{"formula": "triclinic C14H26N2O12Zn", "sg": "P-1", "case": "conduction-band electrons", "xc": "r²SCAN + spin-orbit coupling", "remark": "The electrons are so heavy that they may hop rather than move in bands, which the calculation assumes", "Seebeck coefficient at 900 K and a carrier concentration of 1e+18 cm⁻³ [uV/K]": -735, "Seebeck coefficient at 900 K and a carrier concentration of 1e+19 cm⁻³ [uV/K]": -536, "Seebeck coefficient at 900 K and a carrier concentration of 1e+20 cm⁻³ [uV/K]": -336, "Seebeck coefficient at 900 K and a carrier concentration of 1e+21 cm⁻³ [uV/K]": -120}